With PBEsol, we obtain for CsYSe2 (No. 166) a bulk modulus B of 39 GPa. Calculations on Zr3V2CN4 (P3m1) with PET-OMat-S (machine-learned potential) yield a bulk modulus B of 242 GPa. Calculations on Ba2Sc2P2C (I4/mmm) with SevenNet-l3i5 (machine-learned potential) (remark: doubtful: it relaxed to a cell whose proportions differ from the given one's by over 8%) yield a bulk modulus B of 45 GPa. Calculations on NaFeS2 (C2/m) with PBEsol (remark: not the ground state; doubtful) yield a bulk modulus B of 35 GPa.